the polar Pca2₁ phase of HfO2 with 6.25 cat.% In and compensating vacancies on 1.56% of O sites (-2% biaxial strain relative to the polar phase's (111) plane, lowest-energy orientation for this phase, one Hf30In2O63 SQS cell) was studied in HSE06 on r2SCAN+rVV10 geometries (remark: not checked against measurements), where its highest occupied state relative to that of the polar Pca2_1 film (anion alignment) equals 0.00 eV and its conduction band minimum relative to that of the polar Pca21 film (aligned at the anions) equals -0.01 eV.
Within HSE06 on r2SCAN+rVV10 geometries, antipolar orthorhombic Pbca HfO2 with a titanium cation fraction of 12.5% (-2% biaxial strain relative to the polar phase's (001) plane, lowest-energy orientation for this phase, one Hf28Ti4O64 SQS cell) (remark: not checked against measurements) is found to have a highest occupied state relative to that of the polar Pca2_1 film (anion alignment) of -0.17 eV and a conduction band minimum relative to that of the polar Pca21 film (aligned at the anions) of -0.18 eV.
t-ZrO2:Ga (P42/nmc) with 6.25% Ga on the cation sublattice and 1.56% charge-compensating V_O on the O sublattice (0% biaxial strain relative to the polar phase's (001) plane, lowest-energy orientation for this phase, one Zr30Ga2O63 SQS cell) was studied in HSE06 on r2SCAN+rVV10 geometries (remark: not checked against measurements), where its highest occupied state relative to that of the polar Pca2_1 film (anion alignment) equals -0.15 eV and its conduction band minimum relative to that of the polar Pca21 film (aligned at the anions) equals 0.13 eV.
Within HSE06 on r2SCAN+rVV10 geometries, monoclinic Hf0.5Zr0.5O2, space group P21/c, doped with calcium (6.25% of cation sites) and containing 3.12% compensating oxygen vacancies (0% biaxial strain relative to the polar phase's (001) plane, lowest-energy orientation for this phase, one Hf15Zr15Ca2O62 SQS cell) (remark: not checked against measurements) is found to have a highest occupied state relative to that of the polar Pca2_1 film (anion alignment) of -0.07 eV and a conduction band minimum relative to that of the polar Pca21 film (aligned at the anions) of 0.17 eV.
Within HSE06 on r2SCAN+rVV10 geometries, antipolar orthorhombic Pbca HfO2 with a barium cation fraction of 6.25% and a compensating oxygen-vacancy concentration of 3.12% of O sites (+2% biaxial strain relative to the polar phase's (111) plane, lowest-energy orientation for this phase, one Hf30Ba2O62 SQS cell) (remark: not checked against measurements) is found to have a highest occupied state relative to that of the polar Pca2_1 film (anion alignment) of -0.17 eV and a conduction band minimum relative to that of the polar Pca21 film (aligned at the anions) of -0.03 eV.
Within HSE06 on r2SCAN+rVV10 geometries, ZrO2 with the monoclinic P21/c structure and 6.25% cationic substitution by Sn (-2% biaxial strain relative to the polar phase's (111) plane, lowest-energy orientation for this phase, one Zr30Sn2O64 SQS cell) (remark: not checked against measurements; the monoclinic phase is strongly distorted) is found to have a highest occupied state relative to that of the polar Pca2_1 film (anion alignment) of -0.12 eV and a conduction band minimum relative to that of the polar Pca21 film (aligned at the anions) of 0.08 eV.
Within HSE06 on r2SCAN+rVV10 geometries, the antipolar Pbca phase of Hf0.5Zr0.5O2 with 3.12% of anion sites occupied by N and 1.56% of O sites left vacant for charge compensation (-2% biaxial strain relative to the polar phase's (001) plane, lowest-energy orientation for this phase, one Hf16Zr16O61N2 SQS cell) (remark: not checked against measurements) is found to have a highest occupied state relative to that of the polar Pca2_1 film (anion alignment) of 0.09 eV and a conduction band minimum relative to that of the polar Pca21 film (aligned at the anions) of -0.01 eV.
the polar Pca2₁ phase of ZrO2 with 12.5 cat.% Ti (-2% biaxial strain relative to the polar phase's (001) plane, lowest-energy orientation for this phase, one Zr28Ti4O64 SQS cell) was studied in HSE06 on r2SCAN+rVV10 geometries (remark: not checked against measurements), where its highest occupied state relative to that of the polar Pca2_1 film (anion alignment) equals -0.05 eV and its conduction band minimum relative to that of the polar Pca21 film (aligned at the anions) equals -0.05 eV.
Within HSE06 on r2SCAN+rVV10 geometries, the polar Pca2₁ phase of ZrO2 with 6.25 cat.% Nd and compensating vacancies on 1.56% of O sites (0% biaxial strain relative to the polar phase's (001) plane, lowest-energy orientation for this phase, one Zr30Nd2O63 SQS cell) (remark: not checked against measurements; 4f levels left out) is found to have a highest occupied state relative to that of the polar Pca2_1 film (anion alignment) of 0.00 eV and a conduction band minimum relative to that of the polar Pca21 film (aligned at the anions) of 0.00 eV.
antipolar orthorhombic (Pbca) ZrO2 with Mg on 6.25% of the cation sites and compensating vacancies on 3.12% of the O sites (clamped to the polar phase's (001) plane at +2% biaxial strain, in its own lowest orientation, one quasi-random Zr30Mg2O62 cell) was studied in HSE06 on r2SCAN+rVV10 geometries (remark: not checked against measurements), where its highest occupied state relative to that of the polar Pca2_1 film (anion alignment) equals -0.02 eV and its conduction band minimum relative to that of the polar Pca21 film (aligned at the anions) equals -0.14 eV.
ferroelectric orthorhombic (Pca2_1) ZrO2 with 3.12% uncompensated oxygen vacancies (per O site) (epitaxially matched to polar-phase (111) at -2% in-plane biaxial strain, oriented to minimize its own energy, Zr32O62 cell) was studied in HSE06 on r2SCAN+rVV10 geometries (remark: not checked against measurements), where its highest occupied state relative to that of the polar Pca2_1 film (anion alignment) equals 0.00 eV and its conduction band minimum relative to that of the polar Pca21 film (aligned at the anions) equals 0.00 eV.
Within HSE06 on r2SCAN+rVV10 geometries, monoclinic Hf0.5Zr0.5O2, space group P21/c, doped with yttrium (12.5% of cation sites) and containing 3.12% compensating oxygen vacancies (+2% biaxial strain relative to the polar phase's (001) plane, lowest-energy orientation for this phase, one Hf14Zr14Y4O62 SQS cell) (remark: not checked against measurements) is found to have a highest occupied state relative to that of the polar Pca2_1 film (anion alignment) of 0.01 eV and a conduction band minimum relative to that of the polar Pca21 film (aligned at the anions) of -0.07 eV.